DFT results

HSE predicts that FrAlP₂S₇ in C2, #5 has a calculated minimum direct band gap of 3.73 eV, a calculated electronic band gap E_g with SOC included of 3.68 eV and a calculated smallest same-k valence-to-conduction gap with SOC of 3.72 eV.
HSE gives RbFePdF₆ in P312, #149 a calculated minimum direct band gap of 4.16 eV.